Simulation summary

With DD-PBE0 on HSE06 geometries, we obtain for the Cu–Al complex (Cu(i)–Al(Hf)) in m-hafnium(IV) oxide (charge -1, spin 1/2, about C1 symmetry, nucleus: O with 4 Hf at 2.08 to 2.29 Å, 2.47 Å from the atom with the most spin) (remark: this charge is never the stable one) an isotropic ¹⁷O hyperfine coupling a of -38.4 MHz, an axial ¹⁷O hyperfine coupling b (A∥ = a + 2b) of -8.73 MHz, a quadrupole coupling eQVzz/h of ¹⁷O of -0.83 MHz and a net spin on the atom (in its Voronoi cell) of 0.069 electrons. Calculations on C on O's site next to Zn on Al's site in alpha-Al2O3 (R-3c) (charge -1, spin 1, about C1 symmetry, nucleus: O with 3 Al at 1.82 to 1.93 Å and 1 Zn at 1.96 Å, 2.88 Å from the atom with the most spin) with r²SCAN on HSE06 geometries (remark: in a test radical the isotropic part was over 25% off the all-electron value) yield an isotropic ¹⁷O hyperfine coupling a of -15.7 MHz and an axial ¹⁷O hyperfine coupling b (A∥ = a + 2b) of -3.18 MHz. With r²SCAN on HSE06 geometries, we obtain for the Sr–Nb complex (Sr(Zr)–Nb(Zr)) in monoclinic zirconium(IV) oxide (#14) (charge -2, spin 1/2, about C1 symmetry, nucleus: O with 1 Nb at 1.94 Å, 1 Zr at 1.99 Å and 1 Sr at 2.29 Å, 1.94 Å from the atom with the most spin) (remark: in a test radical the isotropic part was over 25% off the all-electron value) an isotropic ¹⁷O hyperfine coupling a of 1.55 MHz and an axial ¹⁷O hyperfine coupling b (A∥ = a + 2b) of -1.80 MHz.